First-principles data

formula & case & functional & remark & core-level Y 3d5/2 binding-energy shift (relative to the substrate's own line) [eV] \\
\hline
bare (111) surface of cubic bixbyite Y$_2$O$_3$ & surface Y atom (bonded to 5 O, and to O of the adsorbate; 1.0 Å below the adsorbate-free surface's top heavy atom) beside intact adsorbed MoO2Cl2, at a coverage of 0.52/nm² & PBEsol ΔSCF on r²SCAN+rVV10 geometries & its lab check passed, but had no case like this; partly dissociated, with a bond stretched by over 18%; at best metastable, as a reacted form is lower; less sure for a transition metal in a compound & 0.43 \\